Calculations on a substitutional indium impurity at the niobium site in L12 NbRu3 (Pm-3m) (1/8 substitution) with GGA-PBEsol yield a density of states N(E) averaged over approximately EF ± 0.4 eV of 1.142 states/eV per atom.

Calculations on the (11-20) surface of Au2AgCuIn (R3m) (7.4 Å film) with GGA-PBEsol (remark: doubtful) yield a density of states N(E) averaged over approximately EF ± 0.2 eV of 0.343 states/eV per atom.